Simulation summary

Formula, System, Method, Remark, Height of the departing fragment above its starting position at 16.3 fs [Å], Height of the departing fragment above its starting position at 32.8 fs [Å], Height of the departing fragment above its starting position at 56.8 fs [Å], Height of the departing fragment above its starting position at 92.8 fs [Å], Height of the departing fragment above its starting position at 127.3 fs [Å], Height of the departing fragment above its starting position at 157.3 fs [Å]
"rearranged form of amorphous HfO2 with F, then modified (added HF: 1.7 per nm²)", "recoil ejection of HfF from the surface, single-trajectory MD, 12.23 eV recoil of the whole HfF group along the outward surface normal, 4 Hf-F and 1 Hf-O bonds to the surface, Hf 1.84 Å below the highest atom, 1.19 nm² cell, 0 K, departing fragment including ligands taken along by the kicked atoms and excluding any that broke off", r2SCAN molecular dynamics, "may be off, as the trajectory didn't conserve energy well; a learned potential made the glass", 0.54, 1.01, 1.50, 2.01, 2.52, 3.02